{"formula": "MgCd2ZnSe4", "sg": "#156", "xc": "vdW-DF3-opt1", "mean electron effective mass [m_e]": 0.09}
{"formula": "BeZn3S4", "sg": "#215", "xc": "r2SCAN meta-GGA", "mean electron effective mass [m_e]": 0.25}